Simulation summary

Q: What does optB88-vdW give for Cu₂RuHf₃ (P4/mmm)?
A: The N(E) within ~0.2 eV of EF is 0.992 states/eV per atom.

Q: What does HSE12 give for Ni₅Cr (101) (P4/mmm) (9.5 Å slab)?
A: The N(E) within ~0.2 eV of EF is 0.254 states/eV per atom and the maximum site-projected spin moment is 3.567 μ_B.

Task: estimate the PBEsol result for AlPt₂Sc₃ (100) (Immm) (5.3 Å slab).
Answer: N(E) within ~0.2 eV of EF 0.834 states/eV per atom

Q: What does HISS give for a thin film exposing the (101) face of PdTi₂ (thickness: approx. 12 Å)?
A: The N(E) within ~0.2 eV of EF is 0.549 states/eV per atom.

Q: What does HISS give for Pd₅Ge (110) (C2/m) (8.9 Å slab)?
A: The N(E) within ~0.2 eV of EF is 0.321 states/eV per atom.

Task: estimate the r²SCAN result for NiNb₅ (Cmmm).
Answer: N(E) within ~0.2 eV of EF 0.956 states/eV per atom

Task: estimate the HSEsol result for GaCuSrSi₂ (100) (I4̄m2) (6.4 Å slab).
Answer: N(E) within ~0.2 eV of EF 0.240 states/eV per atom

Q: What does HSE06 give for Ni₂PdTi₃ (110) (P4/mmm) (7.9 Å slab)?
A: The N(E) within ~0.2 eV of EF is 0.701 states/eV per atom.

Task: estimate the optB88-vdW result for the (11-20) surface of YZrCu2Ga2 (P-6m2) (6.4 Å film).
Answer: N(E) within ~0.2 eV of EF 0.971 states/eV per atom

Task: estimate the r²SCAN result for InRh₂Hf₂ (P4/mbm) (remark: doubtful).
Answer: N(E) within ~0.2 eV of EF 0.576 states/eV per atom

Task: estimate the r²SCAN result for Pt₃U (101̄0) (P6₃/mmc) (9.8 Å slab) (remark: doubtful: the cell isn't fully relaxed).
Answer: N(E) within ~0.2 eV of EF 0.883 states/eV per atom, spin polarization near EF 47.19 % and maximum site-projected spin moment 2.149 μ_B

Task: estimate the LDA result for Ga₄V₂Zr (I4/mmm).
Answer: N(E) within ~0.2 eV of EF 0.368 states/eV per atom